- TlFeO3 (thallium iron oxide) [R-3c], AFM stacking of FM (0001) layers: PBE theoretical band gap 0.00 eV
- ordered GaP0.2As0.4Sb0.4 [Cm]: MACE-MPA-0 (machine-learned potential) (remark: without LO-TO splitting) highest zone-center phonon frequency 331 cm⁻¹
- TiF2Br2 [Cmmm], +1.6% biaxial strain in the (010) plane, other dimensions held: optB88-vdW energy relative to the unstrained cell 5.940 meV/atom, mean in-plane stress, positive in tension 2.345 GPa
- AsSe [Fm-3m]: LDA formation energy 0.05 eV per atom [observed: As4Se4 (monoclinic, P21/c): formation enthalpy = -154 kJ/mol, or -0.2 eV/atom (298.15 K)]
- ordered Hf0.5Ti0.5O2 [I-4m2]: SevenNet-l3i5 (machine-learned potential) volume 13.0 Å³ per atom
- MgCo6Si6 (magnesium cobalt silicide) [P6/mmm]: LDA density of states within about 0.4 eV of the Fermi level 0.511 states/eV per atom
- AgScSe2 (silver scandium selenide) [P4/mmm]: PBE density of states within about 0.2 eV of the Fermi level 0.338 states/eV per atom, mean Fermi velocity 5.023 10⁵ m/s
- NaAg2PS4 [I-42m], uniaxial strain ε = -1.2% along [001]: LDA volume 20.8 Å³ per atom
- ordered InSb0.25As0.75 [P-43m]: PET-MAD-S 1.6+D3(BJ) (machine-learned potential) volume 29.5 Å³ per atom
- Na2MgGeO4 [C2/m]: PBEsol volume 10.3 Å³ per atom
- Mn-Pd-Pt compound MnPdPt2 [P4mm], in the MnPdCo2 lattice: LDA net magnetic moment 0.83 μB per atom
- GaAs [P63/mmc]: PET-MAD-S 1.6 (machine-learned potential) bulk modulus 84 GPa [observed: GaAs (F-43m): bulk modulus = 74.7 GPa]
- ordered Zn0.5Hg0.5Br2, 2D slab, biaxial in-plane strain ε = +3.6%: PBE (remark: without LO-TO splitting) highest zone-center phonon frequency 139 cm⁻¹
- Ga2AlAs3 [P3m1]: PBEsol density 4.751 g/cm³, mean distance to the nearest neighbour 2.453 Å, lattice constant a 4.010 Å, lattice constant c 9.815 Å, mean distance from the As site to its 4 nearest neighbours 2.455 Å
- ZrTaNb4N6 (zirconium tantalum niobium nitride) [P3m1], (0001) plane strained biaxially by +0.75%: PBEsol lattice constant a 3.003 Å, lattice constant c 16.49 Å, density 9.384 g/cm³, mean distance to the nearest neighbour 2.198 Å, shortest distance from Nb to its first shell of neighbours 2.173 Å, longest distance from Nb to its first shell of neighbours 2.226 Å
- Ni-Ag-Cu compound NiAgCu2 [R-3m]: PBE theoretical band gap 0.00 eV